amorphous InGaZnO$_{4}$ (a-InGaZnO$_{4}$), O atom (neighbours Ga at 1.86 Å (which has 5 O), In at 2.02 Å (6 O), In at 2.11 Å (6 O)), defect-free, melt-quenched sample 6, broadened by 1 eV, energy scale aligned to the experimental peak of ZnO by r²SCAN with half a core hole (remark: such values missed their lab check; a learned potential made the glass) => onset of the O K-edge absorption (where the cross-section reaches 0.25 Mb) 531.67 eV, centroid of the O K-edge absorption (over 528 to 548 eV) 538.98 eV, peak energy of the O K-edge absorption (1st of 3 peaks) 533.7 eV, peak energy of the O K-edge absorption (2nd of 3 peaks) 539.2 eV, peak energy of the O K-edge absorption (3rd of 3 peaks) 545.5 eV